Simulation summary

- an O vacancy near the interface of amorphous Al2O3 on amorphous InGa3Zn2O8, 4.9 Å into the amorphous InGa3Zn2O8 from interface 1, at a site bonded to 1 Ga + 1 In + 1 Zn: HISS (remark: one site in one model; shallow levels aren't counted; a lower structure may be missing) equilibrium charge state for E_F = E_VBM of a-InGa₃Zn₂O₈ 2 e, thermodynamically stable charge state for E_F at the a-InGa₃Zn₂O₈ CBM 0.00 e